DFT results

compound; symmetry; system; theory; remark; thermopower S with 1e+18 carriers/cm³ at 900 K [uV/K]; thermopower S with 1e+19 carriers/cm³ at 900 K [uV/K]; thermopower S with 1e+20 carriers/cm³ at 900 K [uV/K]; thermopower S with 1e+21 carriers/cm³ at 900 K [uV/K]
Ca3Pb; Pm-3m; holes; r2SCAN+SOC; The undoped crystal's own electrons and holes change the coefficient by 10 μV/K or more up to 10²⁰ per cm³ at 300 K, up to 10²¹ at 600 K and up to 10²¹ at 900 K, and the second set's often at heavier doping and lower temperature too. Those values, of which some even have their sign reversed, hang on the overlap, and on giving electrons and holes the same relaxation time. r2SCAN can close a real gap. HSE06 gives these bands no gap; -35; -34; -26; 46